First-principles data

Experiment gives LaRhO3 (perovskite, Pnma) a density of 7.866 g/cm³ (from unit-cell volume). At the DFT-r2SCAN level, perovskite LaRhO3 (non-spin-polarized) shows a crystallographic density Dx of 7.68 g/cm³ and a cohesive energy of 5.97 eV atom⁻¹.